Simulation summary

Calculations on Co3Ni12Ir in P4/mmm with DFT-r2SCAN yield an average Bader volume of Co of 10.4 Å³, an average Bader volume of Ni of 10.6 Å³ and an average Bader volume of Ir of 16.1 Å³.

With DFT-r2SCAN, we obtain for Sc3CuZn in Cmcm an average Bader volume of Sc of 14.4 Å³, an average Bader volume of Cu of 25.3 Å³ and an average Bader volume of Zn of 25.8 Å³.

Calculations on CoK₂FrO₂ in I4/mmm with DFT-r2SCAN yield an average Bader volume of Fr of 39.4 Å³, an average Bader volume of K of 19.2 Å³, an average Bader volume of Co of 23.8 Å³ and an average Bader volume of O of 17.9 Å³.

Calculations on BePaBaAs₃ in P2₁/m with r2SCAN+rVV10 yield an average Bader volume of Ba of 27.9 Å³, an average Bader volume of Pa of 21.1 Å³, an average Bader volume of Be of 3.1 Å³ and an average Bader volume of As of 35.6 Å³.

Calculations on CO₂ in P4₂/mnm with r2SCAN+rVV10 yield an average Bader volume of C of 4.4 Å³ and an average Bader volume of O of 18.0 Å³.

Calculations on C₁₄H₁₈O₂ in P1̄ with r2SCAN+rVV10 yield an average Bader volume of C of 8.8 Å³, an average Bader volume of H of 6.4 Å³ and an average Bader volume of O of 17.7 Å³.

Calculations on PdFr₂As₂ in Cmcm with r2SCAN+rVV10 yield an average Bader volume of Fr of 42.2 Å³, an average Bader volume of Pd of 22.5 Å³ and an average Bader volume of As of 33.2 Å³.

Calculations on MoNb₃ in P4/mmm with DFT-r2SCAN yield an average Bader volume of Nb of 16.6 Å³ and an average Bader volume of Mo of 19.3 Å³.

With DFT-r2SCAN, we obtain for AlGaZn₂La₄ in R3̄m an average Bader volume of La of 25.5 Å³, an average Bader volume of Zn of 26.0 Å³, an average Bader volume of Ga of 31.1 Å³ and an average Bader volume of Al of 31.0 Å³.

With DFT-r2SCAN, we obtain for SrCu2Ge2 in P4/nmm an average Bader volume of Sr of 17.8 Å³, an average Bader volume of Cu of 15.9 Å³ and an average Bader volume of Ge of 21.2 Å³.

Calculations on A15 Ta3Ge in Pm-3n with DFT-r2SCAN yield an average Bader volume of Ta of 16.6 Å³ and an average Bader volume of Ge of 18.4 Å³.

Calculations on Ta2MoCr in P4/mmm with DFT-r2SCAN yield an average Bader volume of Ta of 16.0 Å³, an average Bader volume of Mo of 17.5 Å³ and an average Bader volume of Cr of 13.7 Å³.

With DFT-r2SCAN, we obtain for VMn3Rh4 in Pmmm an average Bader volume of V of 9.3 Å³, an average Bader volume of Mn of 10.6 Å³ and an average Bader volume of Rh of 17.7 Å³.

Calculations on Zn₂SiO₅ in Imm2 with DFT-r2SCAN yield an average Bader volume of Zn of 11.0 Å³, an average Bader volume of Si of 2.8 Å³ and an average Bader volume of O of 15.5 Å³.

With DFT-r2SCAN, we obtain for InFe₈Nb₃ in P3m1 an average Bader volume of Nb of 15.1 Å³, an average Bader volume of Fe of 13.0 Å³ and an average Bader volume of In of 17.1 Å³.

Calculations on MgVC₂O₆ in R3̄ with r2SCAN+U yield an average Bader volume of Mg of 4.7 Å³, an average Bader volume of V of 10.2 Å³, an average Bader volume of C of 2.8 Å³ and an average Bader volume of O of 12.5 Å³.

With r2SCAN+U, we obtain for KPuF6 in P-31c an average Bader volume of K of 20.0 Å³, an average Bader volume of Pu of 14.7 Å³ and an average Bader volume of F of 17.9 Å³.

With DFT-r2SCAN, we obtain for Bi₃ZnHf₅ in P6₃/mcm an average Bader volume of Hf of 17.2 Å³, an average Bader volume of Zn of 19.5 Å³ and an average Bader volume of Bi of 29.3 Å³.

Calculations on Ga₂Pt₇Ca₃ in R3̄m with DFT-r2SCAN yield an average Bader volume of Ca of 13.3 Å³, an average Bader volume of Pt of 22.2 Å³ and an average Bader volume of Ga of 12.2 Å³.

Calculations on CaSiN₂ in P2₁/c with DFT-r2SCAN yield an average Bader volume of Ca of 12.4 Å³, an average Bader volume of Si of 3.2 Å³ and an average Bader volume of N of 17.3 Å³.

With DFT-r2SCAN, we obtain for Pd₃Ca₄ in R3̄m an average Bader volume of Ca of 15.5 Å³ and an average Bader volume of Pd of 36.9 Å³.

Calculations on Zn₄PdCa in F4̄3m with DFT-r2SCAN yield an average Bader volume of Ca of 12.3 Å³, an average Bader volume of Pd of 22.0 Å³ and an average Bader volume of Zn of 15.2 Å³.

With DFT-r2SCAN, we obtain for ZnCuPtTa in F4̄3m an average Bader volume of Ta of 13.4 Å³, an average Bader volume of Pt of 20.8 Å³, an average Bader volume of Cu of 12.7 Å³ and an average Bader volume of Zn of 11.7 Å³.

Calculations on NaYC₂N₄ in Pbcn with DFT-r2SCAN yield an average Bader volume of Na of 9.0 Å³, an average Bader volume of Y of 13.1 Å³, an average Bader volume of C of 7.3 Å³ and an average Bader volume of N of 19.4 Å³.